First-principles data

Q: What does PBEsol give for a dilute Mg impurity in Ti8C2N3 (space group C2/m)?
A: The enthalpy of solution of Mg substituting for Ti is 1.02 eV, the ΔH_sol(Mg on Ti site) at saturation is 1.02 eV and the misfit volume of substitutional magnesium on the titanium sublattice is 2.1 Å^3.